We ran r2SCAN meta-GGA on an O atom (bonded to 1 In, 2 Ga and 1 Zn; 3.37 Å from the defect) at interstitial H (charge -1; as a hydroxyl; nearest metals Zn at 2.4 Å, In at 2.6 Å, In at 2.6 Å, Zn at 2.8 Å and In at 3.2 Å) in non-crystalline InGaZnO4 (remark: not checked against measurements; a learned potential made the glass; it may ionize in a larger cell; metals trap two of the electrons, and in HSE06 such forms are almost never as stable as charge +1; includes a lasting rearrangement of the glass; without the cell's charged background, about 0.2 eV higher per unit of positive charge; with the core hole its sign may differ) and found that its O 1s BE shift (initial state only) vs. mean O BE of the defect-free film is 0.11 eV and its initial-state contribution to the O 1s binding energy shift, referenced to the same atom with no defect present is -0.03 eV.